compound	case	functional	remark	Gibbs energy of the second transition state relative to the separated reactants (H transfer, 25 °C) [kJ/mol]
the aqueous cleavage of the Si-N bond of Si(NHSiH3)(OSiH3)(OH)-NHSiH3 (a cluster model of silicon oxynitride) by water (helped by H3PO4)	3 further explicit waters, etchant at 1 mol/L, associative path	ωB97M-V/SMD//B3LYP-D4	this method missed its lab check; in ωB97M-V/SMD it lies below a neighboring minimum, so is no barrier from that side	33.6